First-principles data

Calculations on Taᵢ in m-HfO₂ (net spin 1 μB at charge +4 and 0 μB at charge +3) with HSE06 (remark: the spin is unsure; an unsure charge correction; the host also self-traps holes; such barriers missed their lab check, and real ones can be far lower) yield a height of the crossing point above the initial-state minimum in the configuration coordinate diagram, hole capture at q = +3 of 1.64 eV and a ΔEb for h⁺ capture (Marcus), initial charge state +3 of 1.69 eV.